Calculated properties

At the RPBE + dilute-defect thermodynamics level, TiSi2 (space group Cmcm) (0.2 at.% excess Si) (remark: the same calculation in r2SCAN missed its lab check on diffusion in compounds; a lower path may exist) shows an effective activation energy for Ti vacancy-mediated diffusion along the a axis at 300 °C (formation + migration) of 3.75 eV, an effective diffusion activation energy parallel to a at 300 °C, divacancy mechanism, including formation and migration terms of 3.37 eV and a total effective diffusion barrier (formation + migration) for Ti_i along [100] at 300 °C of 7.39 eV.

According to PBEsol + dilute-defect thermodynamics, Al2Ti (space group #65) (0.2 at.% Al excess, a < b) (remark: the same calculation in r2SCAN missed its lab check on diffusion in compounds; a lower path may exist) has an effective diffusion activation energy, Ti vacancy mechanism, c direction, 300 °C, including vacancy formation and migration of 3.81 eV and an effective E_a of diffusion by the divacancy mechanism at 300 °C, c direction, sum of formation and migration energies of 4.35 eV.